Calculated properties

formula, system, functional, remark, result
a-In–Ga–Zn–O with cation ratio In:Ga:Zn = 2:1:3, "In atom (bonded to 6 O; 3.53 Å from the defect) at an O vacancy holding one H (charge -1; as H on metal; the missing O was bonded to 2 In, 1 Ga and 1 Zn; nearest metals In at 1.8 Å, In at 2.2 Å, Ga at 2.4 Å, Zn at 2.8 Å and Zn at 3.4 Å)", r²SCAN, "not checked against measurements; a learned potential made the glass; it may ionize in a larger cell; metals trap two of the electrons, and in HSE06 such forms are almost never as stable as charge +1; includes a lasting rearrangement of the glass; without the cell's charged background, about 0.2 eV higher per unit of positive charge; with the core hole its sign may differ", "initial-state ΔBE(In 1s) vs. the In mean in the defect-free film 0.22 eV; ΔE_B(In 1s, initial state) with respect to the same site in the defect-free cell 0.03 eV"
(101)-oriented alpha-cristobalite SiO2 with 4.9 Q3 Si-OH surface sites per nm², "band of the bend of OH bonded to Si (mixed with the Si-O stretch of OH bonded to Si; motion of the slab's own bonds; 2 modes per cell) at the reacting site after the step O-MoOCl3* + H → O-MoOCl2* + HCl (earlier: MoOCl4 binds at O-H and loses Cl as HCl), in-plane cell area of 1.6 nm²", PBEsol, such values missed their lab check in r2SCAN+rVV10; the product may have lower forms, intensity-weighted mean harmonic frequency 904 cm^-1
a-In–Ga–Zn–O with cation ratio In:Ga:Zn = 5:1:6, "O atom (bonded to 1 In, 1 Ga and 2 Zn at 1.88 to 2.17 Å), quenched structure 5, no defects", r²SCAN, such values missed their lab check; a learned potential made the glass, electric quadrupole coupling constant C_Q of the O-17 nucleus -1.73 MHz; quadrupolar asymmetry parameter η_Q 0.41
"IrAl (CsCl prototype), Σ5 (310)[001] symmetric tilt GB, Ni on Ir site", one impurity atom per 0.85 nm², RPBE, not checked against measurements, "solute-induced change in the work of separation per solute atom in the Rice-Wang model, solute staying where cleavage leaves it (negative = embrittling) -0.02 eV"